reaction Ir(MeCp)(chd)(g) + 63/2 N2O(g) → Ir(s) + 12 CO2(g) + 63/2 N2(g) + 15/2 H2O(g), chd: 1,3-cyclohexadiene by r²SCAN+rVV10//rev-vdW-DF2 (remark: this method missed its lab check, putting depositions too far uphill) => electronic reaction energy -78.57 eV, reaction free energy with each gas at 1 bar (200 °C) -93.31 eV, reaction free energy with each gas at 1 bar (300 °C) -96.10 eV, reaction free energy with each gas at 1 bar (400 °C) -98.94 eV
bare NiAl(110) surface, reaction Mo(CO)6 → Mo(CO)5* + CO*, lateral cell area 0.92 nm², under 10 Pa of gas by transition-state theory on rev-vdW-DF2//r²SCAN+rVV10 (remark: this method missed its lab check on sticking probabilities; the product can fall back, so it assumes a further step that takes 1 s) => log10 of the net rate per site in s⁻¹, ignoring competing reactions (150 °C) 2.7, log10 of the net rate per site in s⁻¹, ignoring competing reactions (250 °C) 0.0, log10 of the net rate per site in s⁻¹, ignoring competing reactions (350 °C) -2.1, log10 of the net rate per site in s⁻¹, ignoring competing reactions (450 °C) -3.7